With r2SCAN, we obtain for Cu2LaMgZn2 in No. 164 an optical reflectivity R at 450 nm of 54 %, an optical reflectivity R at 550 nm of 54 %, an optical reflectivity R at 633 nm of 62 % and an optical reflectivity R at 650 nm of 64 %.